First-principles data

r2SCAN+rVV10 gives AlGaPdRu (Pmmm, no. 47) a DOS within ~0.4 eV of E$_{F}$ of 0.284 states/eV per atom.

SCAN+rVV10 predicts that a neutral calcium-on-platinum antisite defect (4-fold site) in Pt$_{3}$RhCa$_{2}$Si$_{4}$ (P$\bar{4}$m2, no. 115) (simulation box of 40 atoms) has a DOS within ~0.4 eV of E$_{F}$ of 0.397 states/eV per atom.

mBEEF gives Hf6Fe5Ni (Immm) a DOS within ~0.4 eV of E$_{F}$ of 0.551 states/eV per atom.

DFT (LDA) predicts that a cobalt dopant on a vanadium site (12-fold site) in V$_{3}$B$_{2}$ (P4/mbm, no. 127) (sublattice concentration 1/18) has a DOS within ~0.4 eV of E$_{F}$ of 0.472 states/eV per atom, an electron spin polarization in an energy window around E$_{F}$ of -0.99 %, a total spin moment per cell of 1.091 Bohr magnetons and a maximum site-projected spin moment of 0.666 Bohr magnetons.

MVS gives a neutral platinum vacancy in PtHfTe$_{4}$ (P$\bar{3}$m1, no. 164) (simulation box of 24 atoms) a DOS within ~0.4 eV of E$_{F}$ of 0.240 states/eV per atom.

DFT (PBEsol) gives a gold dopant on a molybdenum site in A15 Mo$_{3}$Ge (Pm$\bar{3}$n, no. 223) (sublattice concentration 1/24) a DOS within ~0.4 eV of E$_{F}$ of 0.555 states/eV per atom.

TASK predicts that a phosphorus dopant on a selenium site in a sheet of Ta$_{2}$BSe$_{2}$ (sublattice concentration 1/14) has a DOS within ~0.4 eV of E$_{F}$ of 0.278 states/eV per atom.

r2SCAN+SOC gives a zirconium dopant on a niobium site in Nb$_{4}$O$_{5}$ (P4$_{2}$/nmc, no. 137) (sublattice concentration 1/16) a DOS within ~0.4 eV of E$_{F}$ of 0.291 states/eV per atom.

DFT (r2SCAN) gives Bi$_{2}$Zn$_{2}$Ba (P$\bar{3}$m1, no. 164) a DOS within ~0.4 eV of E$_{F}$ of 0.072 states/eV per atom.

DFT (LDA) gives Nb2W3Si3C8 (P3m1) a DOS within ~0.4 eV of E$_{F}$ of 0.459 states/eV per atom.

optB88-vdW gives Mg3Pd2Ag3 (P-62m) a DOS within ~0.4 eV of E$_{F}$ of 0.320 states/eV per atom.

DFT (PBEsol) predicts that a neutral platinum-on-palladium antisite defect (site 2 of 2) in Pd$_{3}$Pt$_{2}$Ba$_{8}$ (C2/m, no. 12) (simulation box of 26 atoms) has a DOS within ~0.4 eV of E$_{F}$ of 0.523 states/eV per atom.